First-principles data

r²SCAN+rVV10 with HSE06 band edges gives the Mg₂Sn (111)/SnSb₂Te₄ (0001) heterointerface an Ev(Mg₂Sn) - Ev(SnSb₂Te₄) of 0.63 eV and an Ec(Mg₂Sn) - Ec(SnSb₂Te₄) of 0.45 eV.